Computed values

a shorted capacitor of polar (Pca21) Hf0.5Zr0.5O2 (001) between W(110) electrodes, 8 cation planes thick, ordered alloy, bcc W strained to fit the film, abrupt single-domain model, polarization counted from cubic fluorite, with Ti in place of the metal of the electrode's first plane at its top interface, polarized away from the top interface | RPBE on r2SCAN+rVV10 geometries (remark: not checked against measurements) | shift of the top interface's electron barrier from the unmodified interface's -0.37 eV
(0001)-oriented wurtzite Al0.67Sc0.33N between shorted (111)-oriented platinum electrodes, 8 cation planes, zigzag-chain ordering, coherently strained fcc Pt, abrupt single-domain, Ti-substituted first electrode plane at the top interface, P away from the top interface | PBEsol on r2SCAN+rVV10 geometries (remark: not checked against measurements; an electrode reconstructed) | shift of the top interface's electron barrier from the unmodified interface's -1.13 eV